Calculated properties

Si(100)-(2×1):H surface (one H per dimer atom) after substitution of Br for H at 1.7 sites/nm², recoil ejection of Br from the surface, kick along the outward normal to the Br atom, which has 1 Br-Si bond to the surface and is outermost, 1.18 nm² cell at 0 K | r²SCAN (remark: this method missed its lab check on differences between elements' cohesive energies) | energy to remove a neutral Br atom to infinity without relaxation: 3.66 eV